Simulation summary

| formula | symmetry | system | method | valence band maximum below the vacuum level [eV] |
|---|---|---|---|---|
| InGaAl2P4 | P3m1 | (11-20) surface, 7.8 Å film | HSE06@PBE | 6.05 |